Calculated properties

According to r²SCAN, an added nitrogen atom in amorphous Ta50C25N25 (single cell, most stable site, neighbours Ta 2.00, 2.11, 2.24, 2.35, 2.37 Å, no ZPE) (remark: not checked against measurements; a most stable site has a host atom moved to another place, and a lower one may have been missed; a learned potential made the glass) has a solution energy per atom at the most stable site relative to N2 gas of -1.79 eV.
According to PBEsol on rescaled r2SCAN geometries, an extra N atom in amorphous W2C (in one cell, at the most stable site, with nearby atoms W 2.02, W 2.05, W 2.07, W 2.13, W 2.55 Å away, without zero-point energy) (remark: not checked against measurements; a most stable site has a host atom moved to another place, and a lower one may have been missed; a learned potential made the glass) has a solution energy per atom at the most stable site relative to N2 gas of -1.60 eV.
At the r²SCAN level, an added argon atom in amorphous TiSi (single supercell, most stable site, Ti/Ti/Si neighbours at 2.50/2.67/3.13 Å, ZPE-uncorrected) (remark: not checked against measurements; a site's energy may be too low, if the glass itself settled; a most stable site has a host atom moved to another place, and a lower one may have been missed; a learned potential made the glass) shows a solution energy of argon at the most stable site per atom, w.r.t. Ar gas of 4.22 eV.
At the PBEsol on rescaled r2SCAN geometries level, an added boron atom in amorphous Ta36Si14N50 (mean across simulation boxes, uncorrected for zero-point motion) (remark: not checked against measurements; the glass itself settled at a site, which makes this unsure; a most stable site has a host atom moved to another place, and a lower one may have been missed; a learned potential made the glass) shows a minimum solution energy over sites, per atom, relative to α-rhombohedral B of -0.52 eV.
According to r²SCAN, an added helium atom in amorphous Ti35Al15N50 (in one cell, at the most stable site, with nearby atoms N 2.35, N 2.42, Al 2.46, Ti 2.48, N 2.50, N 2.50, N 2.56, N 2.59, Ti 2.59, Al 2.61, N 2.64, Ti 2.67, Ti 3.02, Ti 3.08 Å away, without zero-point energy) (remark: not checked against measurements; a learned potential made the glass) has a solution energy of helium at the most stable site per atom, w.r.t. He gas of 0.90 eV.
At the r²SCAN level, an added nitrogen atom in amorphous Ta4N (one cell, ground-state site, nearest neighbors Ta at 2.14, 2.15, 2.18, 2.20, 2.27 and 2.30 Å, without ZPE correction) (remark: not checked against measurements; a learned potential made the glass) shows a solution energy per atom at the most stable site relative to N2 gas of -2.82 eV.
According to r²SCAN, an added nitrogen atom in amorphous Ru37Ta37N26 (in one cell, at the most stable site, with nearby atoms Ta 2.05, Ta 2.05, Ta 2.09, Ru 2.17 Å away, without zero-point energy) (remark: not checked against measurements; a learned potential made the glass) has a solution energy per atom at the most stable site relative to N2 gas of -1.32 eV.
At the RPBE on rescaled r2SCAN geometries level, an extra Br atom in amorphous WSi2 (in one cell, at the most stable site, with nearby atoms W 2.50, W 2.57, Si 2.77 Å away, without zero-point energy) (remark: not checked against measurements; the glass itself settled at a site, which makes this unsure; a site's energy may be too low, if the glass itself settled; a most stable site has a host atom moved to another place, and a lower one may have been missed; a learned potential made the glass) shows a solution energy per atom at the most stable site relative to Br2 gas of 2.14 eV.
According to PBEsol on rescaled r2SCAN geometries, an added boron atom in amorphous Al60Ti40 (in one cell, at the most stable site, with nearby atoms Al 2.19, Al 2.22, Al 2.25, Al 2.32, Ti 2.35, Ti 2.41, Ti 2.44, Ti 2.64 Å away, without zero-point energy) (remark: not checked against measurements; a learned potential made the glass) has a minimum solution energy over sites, per atom, relative to α-rhombohedral B of -0.94 eV.
According to RPBE on rescaled r2SCAN geometries, an added carbon atom in amorphous WN (one cell, ground-state site, nearest neighbors W at 2.04, 2.11, 2.17, 2.23, 2.25 and 2.31 Å, without ZPE correction) (remark: not checked against measurements; a cell of the glass isn't fully settled; a most stable site has a host atom moved to another place, and a lower one may have been missed; a learned potential made the glass) has a per-atom solution energy at the ground-state site, relative to diamond of -0.13 eV.
At the RPBE on rescaled r2SCAN geometries level, an added argon atom in amorphous Ru50Ta50 (in one cell, at the most stable site, with nearby atoms Ta 2.47, Ta 2.49, Ru 2.60, Ta 2.70, Ta 3.08 Å away, without zero-point energy) (remark: not checked against measurements; a learned potential made the glass) shows a solution energy of argon at the most stable site per atom, w.r.t. Ar gas of 6.49 eV.
At the RPBE on rescaled r2SCAN geometries level, an added helium atom in amorphous W2N (mean across simulation boxes, uncorrected for zero-point motion) (remark: not checked against measurements; a cell of the glass isn't fully settled; a learned potential made the glass) shows a solution energy of helium at the most stable site per atom, w.r.t. He gas of 1.18 eV.
At the PBEsol on rescaled r2SCAN geometries level, an added hydrogen atom in amorphous Ru72B28 (single cell, most stable site, neighbours Ru 1.88, 1.91, 1.91, 1.97, 2.29 Å, no ZPE) (remark: the same calculation in r2SCAN missed its lab check on diffusion barriers; a learned potential made the glass) shows a solution energy per atom at the most stable site relative to H2 gas of -0.06 eV.
According to r²SCAN, an added carbon atom in amorphous Ta75Si25 (mean across simulation boxes, uncorrected for zero-point motion) (remark: not checked against measurements; the glass itself settled at a site, which makes this unsure; a most stable site has a host atom moved to another place, and a lower one may have been missed; a learned potential made the glass) has a per-atom solution energy at the ground-state site, relative to diamond of -1.79 eV.
According to RPBE on rescaled r2SCAN geometries, an added boron atom in amorphous Ti35Al15N50 (in one cell, at the most stable site, with nearby atoms N 1.44, Ti 2.06, Al 2.19, Ti 2.19, Ti 2.24, Ti 2.38 Å away, without zero-point energy) (remark: not checked against measurements; a site's energy may be too low, if the glass itself settled; a cell of the glass isn't fully settled; a most stable site has a host atom moved to another place, and a lower one may have been missed; a learned potential made the glass) has a minimum solution energy over sites, per atom, relative to α-rhombohedral B of -0.64 eV.
At the RPBE on rescaled r2SCAN geometries level, an added boron atom in amorphous WN (in one cell, at the most stable site, with nearby atoms N 1.45, N 1.47, W 2.34, W 2.35, W 2.35, W 2.68, W 2.71 Å away, without zero-point energy) (remark: not checked against measurements; a most stable site has a host atom moved to another place, and a lower one may have been missed; a learned potential made the glass) shows a minimum solution energy over sites, per atom, relative to α-rhombohedral B of -1.34 eV.